DFT results

formula  symmetry  method  result  measured
La9Cu2S8  R-3m  DFT-r2SCAN  crystal density 5.74 g/cm3; energy above the lowest-energy combination of other phases 14 meV/atom; crystal binding energy relative to isolated atoms 5.58 eV/atom; total density of states (TDOS) at E_F 0.64 per eV per atom  -
Rb(ClO4)Ne  P6_3mc  DFT-r2SCAN  crystal density 2.74 g/cm3; energy above the lowest-energy combination of other phases 39 meV/atom; crystal binding energy relative to isolated atoms 2.53 eV/atom  -
Sr2HfReO6  P2_1/c  DFT-r2SCAN  crystal density 8.04 g/cm3; energy above the lowest-energy combination of other phases 38 meV/atom; crystal binding energy relative to isolated atoms 6.43 eV/atom  -
ThNi8BeSi4  Ima2  DFT-r2SCAN  crystal density 8.11 g/cm3; energy above the lowest-energy combination of other phases 36 meV/atom; crystal binding energy relative to isolated atoms 5.30 eV/atom; total density of states (TDOS) at E_F 0.73 per eV per atom  -
CaMn(CO3)2  P21/c  r2SCAN+U  crystal density 3.11 g/cm3  CaMn(CO3)2 (kutnohorite, R-3): density 3.12 g/cm³
Pt5P2  C2/c  DFT-PBE  crystal density 14.34 g/cm3; energy above the lowest-energy combination of other phases 84 meV/atom; crystal binding energy relative to isolated atoms 5.27 eV/atom; total density of states (TDOS) at E_F 0.40 per eV per atom  -
Fe3Cr8S16  C2/m  DFT-r2SCAN  crystal density 3.91 g/cm3; energy above the lowest-energy combination of other phases 31 meV/atom; crystal binding energy relative to isolated atoms 4.20 eV/atom; total density of states (TDOS) at E_F 0.17 per eV per atom  -
Ca2MgTeO6  P21/c  DFT-r2SCAN  crystal density 4.67 g/cm3; energy above the lowest-energy combination of other phases -24 meV/atom; crystal binding energy relative to isolated atoms 5.07 eV/atom  -
TbMnMoO6  C2/m  r2SCAN+U  crystal density 6.42 g/cm3; energy above the lowest-energy combination of other phases 169 meV/atom; total density of states (TDOS) at E_F 0.11 per eV per atom  -
CsWCl6  C2/c  DFT-PBE  crystal density 3.37 g/cm3; energy above the lowest-energy combination of other phases -14 meV/atom; crystal binding energy relative to isolated atoms 3.45 eV/atom; total density of states (TDOS) at E_F 1.09 per eV per atom  density 3.82 g/cm³ (single crystal)
SrCd2  Fd-3m  DFT-r2SCAN  crystal density 6.24 g/cm3; energy above the lowest-energy combination of other phases 45 meV/atom; crystal binding energy relative to isolated atoms 1.65 eV/atom; total density of states (TDOS) at E_F 0.59 per eV per atom  -
Cd2VCl6  R-3  DFT-PBE  crystal density 3.16 g/cm3; energy above the lowest-energy combination of other phases 2 meV/atom; crystal binding energy relative to isolated atoms 2.89 eV/atom  -
CaFe2Si2  I4/mmm  DFT-r2SCAN  crystal density 4.37 g/cm3; crystal binding energy relative to isolated atoms 4.50 eV/atom; total density of states (TDOS) at E_F 0.37 per eV per atom  -
K2Ti2O5  C2/m  DFT-r2SCAN  crystal density 3.01 g/cm3; crystal binding energy relative to isolated atoms 5.72 eV/atom  -
NaFeF3  Pnma  r2SCAN+rVV10  crystal density 3.81 g/cm3; energy above the lowest-energy combination of other phases 26 meV/atom; crystal binding energy relative to isolated atoms 4.38 eV/atom  -
Li3Rh4Ga  Im-3m  DFT-r2SCAN  crystal density 8.35 g/cm3; energy above the lowest-energy combination of other phases 133 meV/atom; crystal binding energy relative to isolated atoms 3.90 eV/atom; total density of states (TDOS) at E_F 0.92 per eV per atom  -